Cs2ErInBr4Cl2 in P21/c
functional: DFT-HSE06
remark: 4f levels left out
theoretical minimum direct energy gap: 4.07 eV
bandgap calculated with spin–orbit coupling (SOC): 3.95 eV

Zr₂AlSb₂ (zirconium aluminum antimonide) in No. 116
functional: r²SCAN+rVV10
largest atomic magnetic moment: 0.33 Bohr magnetons
magnetization: 0.11 T
absolute DOS spin polarization at EF: 12 %
E(lowest non-FM order) − E(FM): 8.3 meV per magnetic atom

LaMnF₆ (lanthanum manganese fluoride) in No. 15
functional: DFT-HSE06
volume: 15.0 Å³/atom

VAu₅BeSb₃ (vanadium gold beryllium antimonide) in No. 12
functional: r²SCAN+rVV10
largest atomic magnetic moment: 2.09 Bohr magnetons
magnetization: 0.00 T
absolute DOS spin polarization at EF: 0.00 %
E(lowest non-FM order) − E(FM): -126 meV per magnetic atom

Mg₄CoFe₁₀O₂₀ (magnesium cobalt iron oxide) in No. 15
functional: r²SCAN+U
G: 80 GPa
Young's modulus (Y): 210 GPa

Mn3Fe9O16 in P21/m
functional: r²SCAN+U
heat of formation: -1.78 eV/atom

GeTeSe in No. 59
functional: r²SCAN+rVV10
volume: 28.9 Å³/atom

CuSi₂O₅ in No. 51
functional: r²SCAN+U
ρ_calc: 3.40 g cm⁻³
decomposition energy ΔEd (compound minus competing phases): 66 meV per atom

Zn2Sn2As3P in Pc
functional: r²SCAN+rVV10
volume: 24.3 Å³/atom

Cu₂ZnO₄ (copper zinc oxide) in No. 227
functional: r²SCAN+U
ρ_calc: 6.02 g cm⁻³
decomposition energy ΔEd (compound minus competing phases): 38 meV per atom

Fe₃VSeS₃ in No. 9
functional: r²SCAN+D4
heat of formation: -0.66 eV/atom

Ca₂GaSnN₃ (calcium gallium tin nitride) in No. 14
functional: DFT-r2SCAN
theoretical minimum direct energy gap: 1.89 eV

La2AlN3 in Pnma
functional: DFT-r2SCAN
volume: 15.1 Å³/atom

K₅Ag₄TbCu₄F₃₂ in No. 75
functional: DFT-HSE06
ρ_calc: 3.65 g cm⁻³
decomposition energy ΔEd (compound minus competing phases): 32 meV per atom

V3BC2 in C2, temperature: 1600
functional: PET-MAD, by classical dynamics at 300 K
αL(300 K) from MD with a universal MLIP: 7.8 ×10⁻⁶ K⁻¹

GaTiSbO₆ in No. 14
functional: r²SCAN+rVV10
heat of formation: -2.38 eV/atom

BaBiS₂F in No. 31
functional: r²SCAN+rVV10
volume: 25.0 Å³/atom

Zr₄C₃ (zirconium carbide) in No. 13
functional: DFT-r2SCAN
heat of formation: -0.93 eV/atom

ScMoO₄F in No. 62, (100) facet
functional: DFT-r2SCAN
surface energy: 0.40 J/m²

GaP₃N₆ in No. 14
functional: r²SCAN+rVV10
ρ_calc: 3.57 g cm⁻³
decomposition energy ΔEd (compound minus competing phases): -72 meV per atom
cohesive energy per atom: 4.83 eV/atom

intermetallic CoNi₄Pt in No. 65, (151) facet
functional: DFT-r2SCAN
vacuum work function: 4.78 eV

Ni2O(SO4)2·9H2O in P1
functional: r²SCAN+rVV10
ρ_calc: 2.40 g cm⁻³
decomposition energy ΔEd (compound minus competing phases): 50 meV per atom
cohesive energy per atom: 3.85 eV/atom

ScCoNi₃As₄ (scandium cobalt nickel arsenide) in No. 156
functional: r²SCAN+rVV10
heat of formation: -0.45 eV/atom

Sc₃NbN₄ (scandium niobium nitride) in No. 156
functional: DFT-r2SCAN
ρ_calc: 5.30 g cm⁻³
decomposition energy ΔEd (compound minus competing phases): 52 meV per atom
cohesive energy per atom: 6.68 eV/atom
electronic density of states at the Fermi level N(EF): 0.19 per eV per atom

Ti₄ON₄ in No. 63
functional: DFT-r2SCAN
net spin moment: 0.00 μB/atom

MnPdCl₆ (manganese palladium chloride) in No. 148
functional: DFT-HSE06
largest atomic magnetic moment: 4.46 Bohr magnetons
magnetization: 0.00 T
E(lowest non-FM order) − E(FM): -10 meV per magnetic atom

PtAgC (platinum silver carbide) in No. 12
functional: DFT-r2SCAN
heat of formation: 0.03 eV/atom

VCr₂As₃ (vanadium chromium arsenide) in No. 193
functional: DFT-r2SCAN
volume: 16.7 Å³/atom

Ba₄Be₄Si₁₉ (barium beryllium silicide) in No. 105
functional: DFT-r2SCAN
volume: 19.9 Å³/atom

FeAlSb (iron aluminum antimonide) in No. 129
functional: r²SCAN+rVV10
ρ_calc: 6.30 g cm⁻³
decomposition energy ΔEd (compound minus competing phases): 99 meV per atom
cohesive energy per atom: 3.91 eV/atom
electronic density of states at the Fermi level N(EF): 0.42 per eV per atom

BeB₂O₄ in No. 148
functional: G0W0@r²SCAN, before the exciton
theoretical G0W0 band gap without excitonic effects: 10.95 eV

C₄H₂O₂N₄Se₉ in No. 5
functional: G0W0@r²SCAN
theoretical difference between the direct and fundamental G0W0 band gaps without excitonic effects: 0.27 eV